Simulation summary

Compound & Space group & Theory & Result \\
\hline
MgV4O5 & C2/m & r²SCAN+U & density 5.16 g/cm³; formation energy ΔEcp relative to the most competing phases 14 meV/atom \\
Al2HfSe5 & Pnma, No. 62 & r²SCAN+rVV10 & density 5.06 g/cm³; formation energy ΔEcp relative to the most competing phases 56 meV/atom; cohesive energy per atom 4.61 eV per atom \\